Computed values

Calculations on the (001) surface of NpRu2Si2 in I4/mmm with RPBE yield an adsorption energy of H by RPBE of 0.22 eV, an adsorption energy of CO by RPBE of -1.09 eV and an adsorption energy of H less that of CO by RPBE of 1.30 eV.
Calculations on the LaCuSn (11-20) surface in No. 194 with RPBE yield an adsorption energy of H by RPBE of -0.45 eV.
With RPBE, we obtain for the Ni2In3 (11-20) surface in No. 164 an adsorption energy of H by RPBE of -0.20 eV, an adsorption energy of CO by RPBE of -1.17 eV and an adsorption energy of H less that of CO by RPBE of 0.97 eV.
Calculations on the Ba3Ir2Ga (10-10) surface in No. 194 with RPBE yield an adsorption energy of H by RPBE of -0.41 eV.